Calculated properties

* NiSi$_4$Ti$_3$ (Pm): GGA-PBEsol (remark: doubtful: the average over energy may be far from the value at the Fermi level itself, and can even change the other way) density of states N(E) averaged over approximately E$_F$ ± 0.4 eV 0.518 states/eV per atom
* WC-type niobium mononitride, C incorporated on the N sublattice, doped with 12.5% carbon and biaxially strained by -0.5% in the (0001) plane: GGA-PBE (remark: doubtful) density of states N(E) averaged over approximately E$_F$ ± 0.4 eV 0.250 states/eV per atom
* NbSe$_4$Sn (P$\bar{3}$m1): r²SCAN density of states N(E) averaged over approximately E$_F$ ± 0.4 eV 0.325 states/eV per atom
* AlAuO$_{12}$Sb$_4$ (P2/m): GGA-PBE density of states N(E) averaged over approximately E$_F$ ± 0.4 eV 0.100 states/eV per atom
* HfS$_2$Sn$_3$Te$_6$, sheet: optB88-vdW density of states N(E) averaged over approximately E$_F$ ± 0.4 eV 0.344 states/eV per atom
* fluorite-type Al2Cu (Fm-3m): rSCAN density of states N(E) averaged over approximately E$_F$ ± 0.4 eV 0.262 states/eV per atom
* Al$_2$CuNi (P2/m), Si incorporated on the Al sublattice (next to 6 Al, 2 Cu and 4 Ni), 1-in-16 replacement: GGA-PBE density of states N(E) averaged over approximately E$_F$ ± 0.4 eV 0.375 states/eV per atom
* D88 pentatitanium trisilicide, neutral Si-site vacancy, calculated in a cell of 32 atoms: GGA-PBEsol density of states N(E) averaged over approximately E$_F$ ± 0.4 eV 0.823 states/eV per atom
* C15 LaRu$_2$: PBE+SOC density of states N(E) averaged over approximately E$_F$ ± 0.4 eV 1.442 states/eV per atom
* O3-NaTiO2 (R-3m), neutral Na-on-Ti antisite, 28-atom cell: r²SCAN density of states N(E) averaged over approximately E$_F$ ± 0.4 eV 0.216 states/eV per atom, spin polarisation in the vicinity of the Fermi level 73.97 %, net spin magnetization integrated over the cell 4.022 μ_B, maximum spin magnetic moment on a single atom 0.599 μ_B
* O$_4$PtRh (Cmmm), neutral Rh-site vacancy, calculated in a cell of 24 atoms: GGA-PBEsol density of states N(E) averaged over approximately E$_F$ ± 0.4 eV 0.657 states/eV per atom
* Co$_{12}$MoNbTa$_2$ (Imm2): GGA-PBE (remark: doubtful: the average over energy may be far from the value at the Fermi level itself, and can even change the other way) density of states N(E) averaged over approximately E$_F$ ± 0.4 eV 1.048 states/eV per atom
* C$_5$GeSi$_4$Sn$_2$ (Pm): GGA-PBE density of states N(E) averaged over approximately E$_F$ ± 0.4 eV 0.091 states/eV per atom
* InSbTe$_3$ (P$\bar{1}$), Ge incorporated on the In sublattice, 1-in-6 replacement: LDA (remark: doubtful) density of states N(E) averaged over approximately E$_F$ ± 0.4 eV 0.309 states/eV per atom
* WMoN2 (P3m1): GGA-PBEsol density of states N(E) averaged over approximately E$_F$ ± 0.4 eV 0.661 states/eV per atom
* GeMoSi$_3$W (Amm2): GGA-PBE density of states N(E) averaged over approximately E$_F$ ± 0.4 eV 0.167 states/eV per atom
* ordered Sn$_{0.25}$Si$_{0.25}$Ge$_{0.5}$ (Cm): LDA density of states N(E) averaged over approximately E$_F$ ± 0.4 eV 0.062 states/eV per atom, energy of mixing ΔE$_{mix}$ (reference states: SnSi$_3$ and SnGe$_3$, both in space group R3m) 5.751 meV atom⁻¹
* Ag$_2$Al$_3$Cu (P3m1), In incorporated on the Al sublattice (next to 3 Ag and 9 Al), 1-in-12 replacement: GGA-PBE density of states N(E) averaged over approximately E$_F$ ± 0.4 eV 0.315 states/eV per atom
* Ga3AlN3P (P3m1), Si substituting for Ga (site 1 of 3), 16.7% Si: revPBE density of states N(E) averaged over approximately E$_F$ ± 0.4 eV 0.123 states/eV per atom
* C$_2$Ta$_3$W (P3m1), Ti incorporated on the Ta sublattice (site 2 of 3), 1-in-12 replacement: GGA-PBEsol (remark: doubtful: the average over energy may be far from the value at the Fermi level itself, and can even change the other way) density of states N(E) averaged over approximately E$_F$ ± 0.4 eV 0.317 states/eV per atom
* Co$_2$GeNi$_2$Si$_3$V$_4$ (Fmm2): GGA-PBE (remark: doubtful) density of states N(E) averaged over approximately E$_F$ ± 0.4 eV 0.714 states/eV per atom, spin polarisation in the vicinity of the Fermi level 48.42 %
* Al$_4$N$_3$P (P3m1), C incorporated on the N sublattice (site 3 of 3), doped with 16.7% carbon: GGA-PBEsol density of states N(E) averaged over approximately E$_F$ ± 0.4 eV 0.103 states/eV per atom
* SSe$_3$TaW (P3m1), Te incorporated on the S sublattice, 1-in-4 replacement: rev-vdW-DF2 density of states N(E) averaged over approximately E$_F$ ± 0.4 eV 0.356 states/eV per atom
* ordered TiSi$_{0.75}$Ge$_{0.25}$ (Fmmm): AM05 density of states N(E) averaged over approximately E$_F$ ± 0.4 eV 0.651 states/eV per atom
* HfN$_3$Ti$_2$ (Immm), P incorporated on the N sublattice (site 2 of 2), doped with 6.67% phosphorus: GGA-PBE density of states N(E) averaged over approximately E$_F$ ± 0.4 eV 0.445 states/eV per atom
* BaGe$_2$O$_6$Sr (P4/mmm), neutral Ge-site vacancy, calculated in a cell of 40 atoms: GGA-PBE (remark: doubtful) density of states N(E) averaged over approximately E$_F$ ± 0.4 eV 0.433 states/eV per atom
* D022 vanadium trialuminide: r2SCAN+SOC density of states N(E) averaged over approximately E$_F$ ± 0.4 eV 0.201 states/eV per atom
* CrMg$_6$O$_8$Zn (P4/mmm): LDA density of states N(E) averaged over approximately E$_F$ ± 0.4 eV 0.087 states/eV per atom, spin polarisation in the vicinity of the Fermi level 40.56 %, maximum spin magnetic moment on a single atom 3.417 μ_B
* AsGaInN (Pmm2), with -2% equibiaxial strain parallel to (100) in the ordered crystal's frame: rSCAN density of states N(E) averaged over approximately E$_F$ ± 0.4 eV 0.138 states/eV per atom
* CHf$_2$O (R$\bar{3}$m), neutral Hf-site vacancy, calculated in a cell of 28 atoms: GGA-PBEsol density of states N(E) averaged over approximately E$_F$ ± 0.4 eV 0.248 states/eV per atom
* PdNi3Si4 (Pm), Zn substituting for Ni (site 3 of 3), 8.33% Zn: GGA-PBEsol density of states N(E) averaged over approximately E$_F$ ± 0.4 eV 0.308 states/eV per atom
* ruthenium oxide (P4$_2$/mnm), neutral Ru-site vacancy, biaxially strained by +1% in the (001) plane, cell of 24 atoms: BLYP density of states N(E) averaged over approximately E$_F$ ± 0.4 eV 0.537 states/eV per atom